Simulation summary

Formula; Space group; Method; Remark; Magnetic moment per atom [Bohr magnetons per atom]
Ni9Au2O13; Pm; r2SCAN; the magnetic order is undecided; 0.03
HfAuAl; F-43m; r2SCAN; -; 0.00
Ta2NiOs3Rh2; P-4m2; r2SCAN; -; 0.00
Ni8PtGa18S36; C2/m; r2SCAN+rVV10; -; 0.00
NiAlO(AsO4); C2/c; r2SCAN+U; the magnetic order is undecided; 0.00
BiIn2AsO6; R3; HSEsol; -; 0.00
La4Rh3; I-43d; r2SCAN; -; 0.00
Ta14Te7Se19; R3; r2SCAN+rVV10; -; 0.00
La15Cu16AlO48; Cm; r2SCAN+U; -; 0.00
SrTm2Se4; Pnma; r2SCAN+rVV10; 4f moments left out; 0.00
CsIr(SO4)2; R-3; HSE06; -; 0.00
NiAl2GeO6; P-3m1; r2SCAN+U; -; 0.00